Computed values

Q: What does ωB97M-V//ωB97X-D3(BJ) give for the gas-phase dissociative ionization e⁻ + Pd(allyl)(NH2) → Pd(NH2)⁺ + allyl + 2 e⁻ (remark: not checked against measurements; unsure, as CCSD(T) disagrees)?
A: The reaction threshold energy from thermochemistry at 0 K is 10.26 eV.

Task: estimate the PBE0-D3(BJ)//ωB97X-D3(BJ) result for the gas-phase dissociative ionization e⁻ + CrO2H(OiPr) → CrO2(OiPr)⁺ (rearranged) + H + 2 e⁻ (remark: not checked against measurements).
Answer: reaction threshold energy from thermochemistry at 0 K 10.40 eV

Q: What does DFT (r2SCAN) give for the 4H polytype of SiC (P6₃mc) in which arsenic occupies 1.56% of the silicon sites (7.6×10²⁰ dopants per cm³) (periodic array of neutral dopants, site beside 4 C (quasi-cubic), at the undoped r2SCAN lattice, site symmetry 3m, no spin-orbit coupling) (remark: not checked against measurements; another form is close in energy, and other methods may prefer it)?
A: The doping-induced shift of the lowest level of the split conduction band edge is -0.099 eV, the spectral weight of the lowest level formed by splitting of the conduction band edge Ec is 24 %, the shift of the second-lowest split CBM level upon doping is -0.033 eV and the spectral weight of the second-lowest level of the split conduction band edge is 73 %.

Task: estimate the LAK result for tetragonal Al₈Cu₄Ca (I4/mmm, No. 139) (r2SCAN structure).
Answer: specific Sharvin conductance, (001) plane 0.380 ×10¹⁵ S/m², specific Sharvin conductance, (100) plane 0.367 ×10¹⁵ S/m², specific Sharvin conductance, (110) plane 0.400 ×10¹⁵ S/m², specific Sharvin conductance, (101) plane 0.390 ×10¹⁵ S/m² and specific Sharvin conductance, (111) plane 0.403 ×10¹⁵ S/m²

Q: What does optB88-vdW//r2SCAN+rVV10 give for the reaction HfCl4 → HfCl3* + Cl* at a full inhibitor layer of CF3COOH (bound by CF3COOH → C2O2F3* + ½ H2; 6.3 per nm²) on Ru (0001), bare (1.57 nm² cell) (remark: not checked against measurements; the inhibitors move aside, over an unknown barrier)?
A: The ETS relative to the separated reactants is 2.00 eV, the activation energy from the adsorbed state is 2.45 eV, the increase in TS energy caused by the inhibitor, relative to the uninhibited surface, each at its best site is 4.24 eV and the ΔE_rxn (separated reactants → adsorbed products) is -0.45 eV.

Task: estimate the PBEsol ΔSCF on r2SCAN geometries result for interstitial C next to interstitial F in diamond cubic Si (Fd-3m) (charge -1, atom: C with 3 Si at 1.76 to 1.82 Å, part of the defect) (remark: such values missed their lab check; one k-point can split like atoms by about 0.3 eV).
Answer: C 1s core-level shift with respect to C_Si in the 0 charge state -2.64 eV

Q: What does hybrid DFT (HSE06) give for tetragonal (P42/nmc) ZrO2 with Y on 6.25% of the cation sites, compensating vacancies on 1.56% of the O sites and uncompensated vacancies on 1.56% of the O sites (stress-free, one quasi-random Zr30Y2O62 cell) (remark: not checked against measurements)?
A: The mean optical dielectric constant is 4.84.

Task: estimate the rev-vdW-DF2 result for the reaction Ni(CO)4(g) + SiH3N(CH3)2(g) → NiSi(s) + CH3NCH2(g) + 4 CO(g) + 2 H2(g) (remark: this method missed its lab check, putting depositions too far uphill).
Answer: electronic energy change of the reaction, ΔE 3.12 eV, ΔG at 200 °C with each gas at 1 bar -0.39 eV, ΔG at 300 °C with each gas at 1 bar -1.04 eV and ΔG at 400 °C with each gas at 1 bar -1.68 eV

Task: estimate the scalar-relativistic ωB97M-V result for an isolated neutral W–Pt atom pair (lowest electronic state found, relative to the separate atoms) (remark: not checked against measurements; lacks spin-orbit coupling, which matters here).
Answer: pair potential V(r) at r = 1.1 Å 180.7 eV, pair potential V(r) at r = 1.2 Å 110.1 eV, pair potential V(r) at r = 1.3 Å 66.77 eV, pair potential V(r) at r = 1.4 Å 39.75 eV, pair potential V(r) at r = 1.5 Å 22.78 eV and pair potential V(r) at r = 1.6 Å 12.20 eV

Task: estimate the RPBE + defect scattering theory result for hafnium at a substitutional site in cubic molybdenum (Mo) (Im3̄m, No. 229).
Answer: residual resistivity per atomic percent in the dilute limit 1.02 μΩ cm per at.%

Q: What does B2GP-PLYP-D3(BJ)//ωB97X-D3(BJ) give for the gas-phase dissociative ionization e⁻ + iPr-amd → CH3CNCH(CH3)2⁺ + NiPr + 2 e⁻ (parent molecule: the neutral radical of the N,N'-diisopropylacetamidinato ligand) (remark: not checked against measurements)?
A: The reaction threshold energy from thermochemistry at 0 K is 8.64 eV.

Q: What does LAK on r2SCAN geometries give for an O atom (bonded to 1 In, 2 Ga and 1 Zn; 2.58 Å from the defect) at an O vacancy holding two H (charge +2; as one H on metal and a hydroxyl; the missing O was bonded to 2 In and 1 Ga; nearest metals Ga at 1.8 Å, In at 2.1 Å, In at 3.0 Å, Ga at 3.7 Å and Ga at 3.7 Å) in a-InGaZnO₄ (remark: such values missed their lab check; a learned potential made the glass; the sign means little, as η is near 1)?
A: The ¹⁷O C_Q is -3.57 MHz.

Task: estimate the HSE06 + one-dimensional multiphonon theory result for a platinum-for-silicon substitution in quartz (silica) (P3₂21, No. 154) (net spin 1 μB at charge +1 and 2 μB at charge 0) (remark: the spin is unsure; a lower electronic state was found; from an extrapolated curve; depends on where the coupling is taken; such values missed their lab check badly, and real capture can be far faster).
Answer: σp(T = 300 K) for direct multiphonon capture of a hole at a defect of charge 0 1.4e-15 cm², σp(T = 150 K) for direct multiphonon capture of a hole at a defect of charge 0 1.8e-15 cm², σp(T = 450 K) for direct multiphonon capture of a hole at a defect of charge 0 1.3e-15 cm², hole capture coefficient Cp at 300 K by direct multiphonon capture, initial charge state 0 8.1e-09 cm³/s and activation energy of the hole capture cross section near 300 K for charge state 0 -0.01 eV

Q: What does HSE06 + one-dimensional multiphonon theory give for a ruthenium-for-hafnium substitution in monoclinic hafnium oxide (P2₁/c, No. 14) (net spin 1 μB at charge -1 and 0 μB at charge -2) (remark: depends on where the coupling is taken; such values missed their lab check badly, and real capture can be far faster)?
A: The electron capture cross-section σn at 300 K via direct multiphonon emission, defect charge q = -1 before capture is 7.3e-23 cm², the electron capture cross-section σn at 150 K via direct multiphonon emission, defect charge q = -1 before capture is 1e-23 cm², the electron capture cross-section σn at 450 K via direct multiphonon emission, defect charge q = -1 before capture is 2.4e-22 cm², the electron trapping coefficient at 300 K via direct multiphonon emission, trap charge state -1 prior to capture is 6.8e-16 cm³/s and the apparent activation energy for thermally activated electron capture, from σn(T) near 300 K, capture at charge -1 is 0.08 eV.

Q: What does DFT (r2SCAN) give for vacancy-assisted silver migration in tetragonal molybdenum disilicide (MoSi₂) (I4/mmm, No. 139) (on Si's site, paired with a vacancy of Si)?
A: The Bader atomic charge of silver in the transition-state configuration is -0.44 e, the Ag magnetic moment at the saddle point is 0.0 Bohr magnetons, the relaxation volume ΔV_rel at the transition state is 6.6 Å³, the d_min(Ag-Si) at the TS is 2.51 angstrom and the d_min(Ag-Mo) at the TS is 2.71 angstrom.

Q: What does B3LYP-D4/C-PCM with no outer waters give for aqueous [Al(HCO3)(OH)(H2O)4]⁺ (octahedral, singlet, ligand bound by 1 O, protonated at O; ligand, in any protonation state: carbonate)?
A: The Al-O(ligand) coordination bond length is 1.877 angstrom, the Al–OH bond length is 1.773 angstrom, the shortest Al–OH2 bond length is 1.948 angstrom and the longest Al–water bond distance is 1.975 angstrom.

Q: What does r2SCAN-D4//ωB97X-D3(BJ) give for the gas-phase dissociative electron attachment e⁻ + MoMeCl → MoCl⁻ + CH3 (remark: not checked against measurements; a ground state's spin is unsure)?
A: The reaction threshold energy from thermochemistry at 0 K is 1.05 eV.

Q: What does r2SCAN ΔSCF give for fluorine in an interstitial position in germanium (Ge) (at the measured lattice, charge +1, atom: Ge with 1 F at 1.90 Å and 3 Ge at 2.42 to 2.43 Å, 1.9 Å from the defect) (remark: such values missed their lab check; one k-point can split like atoms by about 0.3 eV)?
A: The Ge 2p BE shift vs. pristine crystal is 0.95 eV, the initial-state term of ΔEB(Ge 2p) (defective minus perfect crystal) is 0.81 eV and the final-state contribution to the Ge 2p core-level shift relative to the perfect crystal is 0.14 eV.

Q: What does r2SCAN+rVV10 give for one Ar atom in Si₄O₅N₂ (amorphous) (at one cell's bottleneck, in a ring of 7 Si, 3 N and 4 O atoms, centred 2.15 Å from the nearest atom of the undisturbed glass, closest contact Ar to O 2.57 Å, at the transition state) (remark: a learned potential made the glass)?
A: The highest harmonic frequency from the guest-only partial Hessian is 280 cm⁻¹ and the 2nd highest harmonic vibrational wavenumber of the guest in the rigid glass is 170 cm⁻¹.

Task: estimate the LAK ΔSCF on r2SCAN geometries result for an O atom (of a hydroxyl; neighbours Ga at 1.89 Å (which has 4 O), In at 2.16 Å (6 O); H at 1.010 Å; 1.01 Å from the defect) at interstitial H (charge -1; as a hydroxyl; nearest metals Ga at 2.4 Å, Ga at 2.5 Å, In at 2.6 Å, Zn at 3.0 Å and In at 3.1 Å) in amorphous In-Ga-Zn oxide (In:Ga:Zn = 5:1:3) (remark: a learned potential made the glass; it may ionize in a larger cell; metals trap two of the electrons, and in HSE06 such forms are almost never as stable as charge +1; includes a lasting rearrangement of the glass; without the cell's charged background, about 0.2 eV higher per unit of positive charge).
Answer: ΔBE(O 1s) relative to the O mean in the defect-free film 1.75 eV

Q: What does ωB97M-V//ωB97X-D3(BJ) give for gaseous tBuCHO (name: 2,2-dimethylpropanal)?
A: The cation energy change on optimisation from the neutral molecule's geometry is -0.22 eV.

Task: estimate the ωB97X-D3(BJ) result for gaseous GaMe(NMe3)⁺ (doublet, cation of: methyl(trimethylamine)gallium).
Answer: Hirshfeld partial charge on gallium 0.52 e, methyl ligand Hirshfeld charge q(Me) -0.01 e, Hirshfeld charge on the trimethylamine ligand 0.48 e, Hirshfeld Nα − Nβ for the Ga atom 0.68, Hirshfeld spin population of the methyl group 0.21 and Hirshfeld spin population on the trimethylamine ligand 0.11

Q: What does ωB97X-D3(BJ) give for gaseous BMeF2⁺ (doublet, cation of: difluoro(methyl)borane) (remark: a structure keeps a stray imaginary mode)?
A: The E_ZPE is 1.158 eV and the highest harmonic frequency is 3244 cm⁻¹.

Q: What does HISS + transition-state theory with a kT/h prefactor give for an N vacancy near the interface of Si3N4 on the polar faces of GaN (1.4 Å into the amorphous Si3N4 from interface 2, the N face, (000-1), of GaN against Si3N4, total charge +1, reaction: the N vacancy + H2 → 2 H on its cations) (remark: one path at one site in one model; the bonds that change differ from those named; not checked against measurements)?
A: The log10(k_reverse [s⁻¹]) at 125 °C, incl. ZPE is -3.4 and the log10(k_reverse [s⁻¹]) at 400 °C, incl. ZPE is 3.5.

Task: estimate the LAK on r2SCAN geometries result for an O atom (bonded to 2 In and 2 Zn at 1.99 to 2.22 Å) in amorphous InGaZnO_x (In/Ga/Zn molar ratio 5/1/6) (defect-free, quenched sample 4) (remark: such values missed their lab check; a learned potential made the glass).
Answer: ¹⁷O C_Q 1.33 MHz

Task: estimate the DFT (r2SCAN) result for a free-standing 0.72 nm thick (100) film of Cu (Fm-3m) (4 atomic layers, with 7.8 H atoms/nm² adsorbed in an ordered layer on the top face) (remark: this method missed its lab check on elements' work functions).
Answer: mean work function φ (upper and lower surfaces) 4.60 eV

Task: estimate the ωB97M-V/SMD//B3LYP-D4 result for the second transition state in the aqueous cleavage of the Si-O bond of Si(OH)2F-OSiH3 (a cluster model of SiO2) by HF2⁻ with NH4⁺ (3 further explicit waters, etchant at 1 mol/L, its parts already together, associative path; at this point: Si-O breaks and H transfer).
Answer: Si(central)–O(leaving) Wiberg index 0.25, IAO charge on the central Si atom 1.98 e and net atomic charge of the leaving O from IAO population analysis -0.88 e

Task: estimate the r2SCAN+rVV10//rev-vdW-DF2 result for Br loss from Ta(NH₃)Br₄* to give Ta(NH₃)Br₃* and Br* on the N-terminated (101̄1) facet of epsilon-TaN (remark: the same calculation in rev-vdW-DF2 missed its lab check).
Answer: barrier height from the adsorbed reactant to the transition state 0.00 eV

Q: What does r2SCAN+rVV10 give for Al₀.₇₅Sc₀.₂₅N (wurtzite), In content 16.7% of cation sites (stress-free, one quasi-random Al28Sc12In8N48 cell)?
A: The average Born effective charge of N perpendicular to the c axis is -2.73 e and the mean c-axis Born effective charge of N is -2.89 e.

Q: What does r2SCAN-D4//ωB97X-D3(BJ) give for the gas-phase ion-pair formation e⁻ + SnF4(C2H4) → SnF4⁻ + C2H4⁺ + e⁻ (remark: not checked against measurements)?
A: The reaction threshold energy from thermochemistry at 0 K is 8.04 eV.

Task: estimate the ωB97M-V//ωB97X-D3(BJ) result for electron ionization of gaseous LaF with loss of a neutral fluorine atom to leave La⁺ + 2e⁻ (remark: not checked against measurements; spin-contaminated; an atom's spin-orbit lowering may be too small).
Answer: reaction threshold energy from thermochemistry at 0 K 12.16 eV

Q: What does DFT (r2SCAN) give for Nb2AlC MAX phase (P63/mmc) (r2SCAN structure)?
A: The (ρ₀λ)_a, constant mean free path is 9.93 ×10⁻¹⁶ Ω m², the product of bulk resistivity and electron mean free path for current along c, with constant mean free path is 41.9 ×10⁻¹⁶ Ω m² and the resistivity times electron mean free path (same λ for all states, from the directional mean of the conductivity) is 13.3 ×10⁻¹⁶ Ω m².